DFT results

CuIn3P2S2 (P-4m2) / DFT (r2SCAN) / volume per atom 23.5 Å3/atom